Simulation summary

We ran HSE06 on MgY2Rh2 (Immm) (at 1.5 GPa) and found that its electronic density of states near the Fermi level (within about 0.2 eV) is 0.410 states/eV per atom.